As₃AlN₃P (No. 156) by r²SCAN => heat of formation 0.25 eV/atom